interstitial O near the interface of Al2O3 on Ga-terminated GaAs(001), 1.4 Å into the amorphous Al2O3 from interface 2, the lower cation-terminated (001) face of GaAs against Al2O3, bonded to 1 Al + 1 O at charge 0, bonded to 1 Al + 1 Ga at charge -2; HSE06 hybrid DFT (remark: one site in one model; shallow levels aren't counted); stable charge across the gap of GaAs -2 e